Simulation summary

We ran PET-OMat-S (machine-learned potential) on YB₂C [Pbam, #55] (remark: without LO-TO splitting) and found that its highest zone-center phonon frequency is 1081 cm-1.

We ran PBEsol on CdSnZnO₃ [P2₁/m, #11] and found that its lowest optical phonon at the zone centre (negative if imaginary) is 53.00 cm⁻¹.

We ran PET-OMAD-S (machine-learned potential) on In_{Ge} (site 3 of 3) in Ge₅Si₃ [P4̄m2, #115] (substituted fraction x = 1/20) and found that its substitution energy is 0.69 eV.

We ran sX-LDA on InAu₂Sb (112̄0) [P6̄m2, #187] (6.5 Å thick) and found that its work function is 4.79 eV.